r2SCAN predicts that Cu₄Sn₄Zr₃ [I-42m] has a D_calc of 7.16 g/cm³, a decomposition energy (negative if stable) of 40 meV per atom, a cohesive energy of the solid of 4.45 eV/atom and a DOS at the Fermi level of 0.03 per eV per atom. r2SCAN gives a neutral nitrogen vacancy in Be₈C₃MgN₂ [P-3m1] a ΔM_tot per vacancy of 0.00 μB. PBEsol gives GaRh₂Ti [P4/mmm] a shear modulus G of 65 GPa and a Young's modulus of elasticity of 177 GPa. r2SCAN+rVV10 predicts that AlIn₂Mg₃P₃Se₃ [Pmn2₁] has an effective hole mass mh* along the direction of largest mass of 38.55 mₑ, an energy separation between the highest and second-highest valence bands at the VBM k-point of 0.56 eV, a smallest energy separation to the next band among states near the valence band maximum of 0.09 eV and an absolute VBM offset between spin channels of 0.00 eV.